1. AlInI6O18 (No. 143): LDA (remark: doubtful: it includes the strain energy of another functional's geometry) excess enthalpy over a mechanical mixture of P63 AlI3O9 and P63 InI3O9 5.891 meV atom⁻¹